{"formula": "dissociation of IrOBr₃⁻ into IrBr₃⁻ and O in the gas phase", "xc": "ωB97M-V//ωB97X-D3(BJ)", "remark": "not checked against measurements; unsure, as CCSD(T) disagrees; a ground state's spin is unsure", "ΔE_diss(0 K) [eV]": 3.93}
{"formula": "reaction SH⁺(g) → S(g) + H⁺(g)", "xc": "ωB97M-V//ωB97X-D3(BJ)", "remark": "not checked against measurements", "ΔE_diss(0 K) [eV]": 6.74}
{"formula": "dissociation of gas-phase ZrClBr⁺ into ZrCl⁺ and Br", "xc": "ωB97M-V//ωB97X-D3(BJ)", "remark": "not checked against measurements", "ΔE_diss(0 K) [eV]": 3.97}
{"formula": "gas-phase dissociation In(OMe)3⁺ → In(OMe)2 + OCH3⁺ (rearranged)", "xc": "ωB97M-V//ωB97X-D3(BJ)", "remark": "not checked against measurements", "ΔE_diss(0 K) [eV]": 1.04}
{"formula": "gas-phase dissociation InH2(iPr)⁻ → InH2⁻ + iPr", "xc": "ωB97M-V//ωB97X-D3(BJ)", "remark": "not checked against measurements", "ΔE_diss(0 K) [eV]": 1.44}
{"formula": "dissociation of gas-phase H₂NO⁺ into NH₂⁺ and O", "xc": "ωB97M-V//ωB97X-D3(BJ)", "remark": "not checked against measurements", "ΔE_diss(0 K) [eV]": 5.84}
{"formula": "the gas-phase dissociation InBr3(C2H4)⁺ → InBr2(C2H4)⁺ + Br", "xc": "ωB97M-V//ωB97X-D3(BJ)", "remark": "not checked against measurements", "ΔE_diss(0 K) [eV]": 0.75}
{"formula": "the gas-phase dissociation CF3NO⁻ → CF3N⁻ + O", "case": "parent molecule: trifluoronitrosomethane", "xc": "ωB97M-V//ωB97X-D3(BJ)", "remark": "not checked against measurements", "ΔE_diss(0 K) [eV]": 4.44}
{"formula": "the gas-phase dissociation Ni(CO)3(py)⁻ → Ni(CO)2(py)⁻ + CO", "case": "py: pyridine", "xc": "ωB97M-V//ωB97X-D3(BJ)", "remark": "not checked against measurements", "ΔE_diss(0 K) [eV]": 0.71}
{"formula": "gas-phase dissociation ZnEt(iPr)⁺ → ZnEt + iPr⁺", "xc": "ωB97M-V//ωB97X-D3(BJ)", "remark": "not checked against measurements", "ΔE_diss(0 K) [eV]": 1.97}
{"formula": "the gas-phase dissociation MoCl3(NMe2)⁺ → MoCl3 + NMe2⁺", "xc": "ωB97M-V//ωB97X-D3(BJ)", "remark": "not checked against measurements; a ground state's spin is unsure; the ion is taken intact, though it has a lower isomer", "ΔE_diss(0 K) [eV]": 3.95}
{"formula": "CrO₂F₂⁻(g) → CrOF₂(g) + O⁻(g)", "xc": "ωB97M-V//ωB97X-D3(BJ)", "remark": "not checked against measurements; unsure, as CCSD(T) disagrees; the double hybrid and the other functionals disagree", "ΔE_diss(0 K) [eV]": 5.81}
{"formula": "loss of GeH₃ from gas-phase Ge(GeH₃)Cl₃⁺ to form GeCl₃⁺", "xc": "ωB97M-V//ωB97X-D3(BJ)", "remark": "not checked against measurements", "ΔE_diss(0 K) [eV]": 1.50}
{"formula": "[W(PF₃)]⁺ → [PF₃]⁺ + W (gas phase)", "xc": "ωB97M-V//ωB97X-D3(BJ)", "remark": "not checked against measurements; includes a large, rough spin-orbit shift; a ground state's spin is unsure", "ΔE_diss(0 K) [eV]": 5.49}
{"formula": "BH(CF₃) + H⁺ dissociation channel of isolated BH₂(CF₃)⁺", "xc": "ωB97M-V//ωB97X-D3(BJ)", "remark": "not checked against measurements", "ΔE_diss(0 K) [eV]": 6.50}
{"formula": "the gas-phase dissociation InMe2(acac)⁺ → InMe2 + acac⁺ (rearranged)", "case": "acac: acetylacetonato", "xc": "ωB97M-V//ωB97X-D3(BJ)", "remark": "not checked against measurements", "ΔE_diss(0 K) [eV]": 4.52}
{"formula": "gas-phase dissociation GeMe(OH)2⁻ → Ge(OH)2⁻ + CH3", "xc": "ωB97M-V//ωB97X-D3(BJ)", "remark": "not checked against measurements", "ΔE_diss(0 K) [eV]": 2.78}
{"formula": "gas-phase dissociation GeH2MeCl⁻ → GeH2Me + Cl⁻", "xc": "ωB97M-V//ωB97X-D3(BJ)", "remark": "not checked against measurements; the ion is at best metastable; a dipole-bound anion wouldn't show in this basis", "ΔE_diss(0 K) [eV]": 0.64}
{"formula": "the gas-phase dissociation Sn(vinyl)3⁺ → Sn(vinyl)2 + C2H3⁺", "xc": "ωB97M-V//ωB97X-D3(BJ)", "remark": "not checked against measurements", "ΔE_diss(0 K) [eV]": 4.11}
{"formula": "dissociation of WH₂Cl₄⁻ into WHCl₄⁻ and H in the gas phase", "xc": "ωB97M-V//ωB97X-D3(BJ)", "remark": "not checked against measurements", "ΔE_diss(0 K) [eV]": 2.18}
{"formula": "elimination of neutral H₂O from gaseous AlCl(OH₂)⁻ (a loosely bound anionic complex) to form AlCl⁻", "xc": "ωB97M-V//ωB97X-D3(BJ)", "remark": "not checked against measurements", "ΔE_diss(0 K) [eV]": 0.37}
{"formula": "gas-phase dissociation CoCp(CO)⁻ → Co(CO) + Cp⁻", "xc": "ωB97M-V//ωB97X-D3(BJ)", "remark": "not checked against measurements; spin-contaminated", "ΔE_diss(0 K) [eV]": 2.86}
{"formula": "dissociation of rearranged NiHI⁺ into NiH and I⁺ in the gas phase", "xc": "ωB97M-V//ωB97X-D3(BJ)", "remark": "not checked against measurements; includes a large, rough spin-orbit shift", "ΔE_diss(0 K) [eV]": 4.47}
{"formula": "gas-phase dissociation nBuOH⁺ (rearranged) → nPr⁺ (rearranged) + CH2OH", "case": "parent molecule: 1-butanol", "xc": "ωB97M-V//ωB97X-D3(BJ)", "remark": "not checked against measurements", "ΔE_diss(0 K) [eV]": 1.29}